Simulation summary

- RuNbO4 (I41md): r2SCAN largest atom-resolved magnetic moment 0.59 μB, spontaneous magnetization 0.17 T, absolute spin polarisation at the Fermi level 100 %, energy advantage of parallel spin alignment over the best alternative arrangement 4 meV per magnetic atom
- V3Mn4Al (Pmmm, no. 47): PBEsol+DMFT at 600 K with a fixed double counting proportion of states on the magnetic ions at the poorer edge of the DMFT band gap, defined as 0 if the gap is absent or set by a broad band 0.00 %
- Co2GeP (0 1 0) surface (P21/c, no. 14), spin-paired calculation: r2SCAN surface energy per unit area 1.85 J/m^2
- La2Co2O3Se2 (1 0 5) surface (I4/mmm, no. 139): r2SCAN ionization energy 3.93 eV
- SrGa2Te4 (Cccm, no. 66): r2SCAN+rVV10 rigidity modulus 18 GPa, Young's modulus 44 GPa
- Pd4Al3Ge (R3): r2SCAN, Reuss's bound at 300 K BR (300 K, r2SCAN) 151.7 GPa
- LaRhIn (P-62m, no. 189): r2SCAN incompressibility 90 GPa
- Li3Fe(BO3)2 (P21/c, no. 14): r2SCAN+U largest atom-resolved magnetic moment 3.89 μB, spontaneous magnetization 0.00 T, energy advantage of parallel spin alignment over the best alternative arrangement -5 meV per magnetic atom